## gas-phase dissociative electron attachment e⁻ + Mg(NH2)(OtBu) → Mg(OtBu) + NH2⁻
r²SCAN-D4//ωB97X-D3(BJ) results
remark: not checked against measurements
thermochemical threshold energy at 0 K: 2.76 eV

## diamond cubic Si, pair made of fluorine at an interstitial site and a substitutional arsenic dopant (F_i–As_Si), charge +1, spin 1/2, about Cs symmetry, nucleus: Si with 4 Si at 2.34 to 2.35 Å, 5.59 Å from the atom with the most spin
DD-PBE0 on HSE06 geometries results
remark: this charge is never the stable one; probably depends on the cell's size; the isotropic part lacks core polarization
isotropic ²⁹Si hyperfine coupling a: -19.2 MHz
axial ²⁹Si hyperfine coupling b (A∥ = a + 2b): -1.07 MHz

## bare CoSi2(111), ending in a Si-Co-Si trilayer, surface Co atom (bonded to 7 Si, and to Cl of the adsorbate; 0.5 Å below the adsorbate-free surface's top heavy atom) beside adsorbed atomic Cl, coverage 0.91 per nm²
r²SCAN+rVV10 results
shortest bond length Co-Si: 2.30 Å
longest bond length Co-Si: 2.39 Å
bond length Co-Cl (to the adsorbate): 2.39 Å

## wz-AlN with a cation-site Sc concentration of 37.5%, stress-free, one quasi-random Al30Sc18N48 cell, lowest unconstrained path found for polarization reversal in 48 formula units
HSE06 on r²SCAN+rVV10 geometries results
calculated band gap (at the transition state): 2.77 eV

## tetragonal NbAs [I4_1md, #109], free-standing (001) slab, 0.59 nm thick,, 4 atomic layers, unlike faces with the top one Nb-terminated, with 8.3 H atoms/nm² adsorbed in an ordered layer on the top face
PBEsol on rescaled r²SCAN geometries results
remark: functionals differ widely on its moments
largest atomic magnetic moment: 0.00 μB

## amorphous SiO2 surface with an OH density of 4.1 nm⁻², reaction O-H* + butanal → O-(butanal·H)*, 1.45 nm² cell
ωB97M-V//r²SCAN+rVV10 results
remark: r2SCAN+rVV10 missed its lab check on barriers; one patch of a glass that a learned potential made; the slab has a lower form
activation barrier (from the adsorbed state): 1.41 eV
transition-state energy (relative to the separated reactants): 0.22 eV

## ScAl7N8 [Cm], Ag on Sc's site, an ordered alloy
r²SCAN with HSE06 band edges results
remark: less sure for a partly filled d or f shell; the host's gap may be too narrow
transition level above valence band (+1/0): 1.53 eV
transition level below conduction band (+1/0): 3.81 eV

## wurtzite Al0.67Sc0.33N with 12.5% Be on the cation sublattice compensated by V_N on 4.17% of N sites, stress-free, one quasi-random Al26Sc16Be6N46 cell
HSE results
remark: the same calculation in r2SCAN+rVV10 missed its lab check
optical permittivity perpendicular to c: 4.78
optical permittivity along c: 5.04

## gaseous AlHMe, name: hydrido(methyl)aluminium
PBE0-D3(BJ)//ωB97X-D3(BJ) results
adiabatic ionization energy: 6.67 eV

## electron-impact ion-pair formation from gas-phase C2H5Br giving rearranged CH2BrCH2⁺ and H⁻, parent molecule: bromoethane
PBE0-D3(BJ)//ωB97X-D3(BJ) results
remark: not checked against measurements
thermochemical threshold energy at 0 K: 11.13 eV

## a-Ga-Zn-O (cation ratio Ga:Zn = 1:1), O atom (neighbours Ga at 1.78 Å (which has 4 O), Ga at 1.82 Å (3 O); 3.84 Å from the defect) at an O vacancy holding one H (charge -1; as H on metal; the missing O was bonded to 2 Ga and 2 Zn; nearest metals Zn at 1.9 Å, Ga at 2.1 Å, Ga at 2.1 Å, Zn at 2.2 Å and Zn at 3.2 Å)
r²SCAN results
remark: such values missed their lab check; a learned potential made the glass; metals trap two of the electrons, and in HSE06 such forms are almost never as stable as charge +1
quadrupole coupling C_Q of ¹⁷O: 4.61 MHz
field-gradient asymmetry η: 0.53

## bond-breaking step that turns adsorbed CHNH into adsorbed CNH plus hydrogen adatom on N/Ti-terminated TiN(100)
harmonic transition-state theory on r²SCAN+rVV10//rev-vdW-DF2 results
remark: the same calculation in rev-vdW-DF2 missed its lab check on barriers
log10 of the forward rate constant in s⁻¹ (200 °C): -0.8
log10 of the forward rate constant in s⁻¹ (300 °C): 1.5
log10 of the forward rate constant in s⁻¹ (400 °C): 3.2
log10 of the backward rate constant in s⁻¹ (300 °C, per site at unit coverages): 10.8